Computed values

1. WO2Cl2 + N2H4 → WO(NH2NH)(OH)Cl2 (addition, gas phase): PBE0-D3(BJ)//ωB97X-D3(BJ) (remark: not checked against measurements) enthalpy barrier at 298 K with respect to the free reactants on the singlet potential energy surface 27.7 kJ mol⁻¹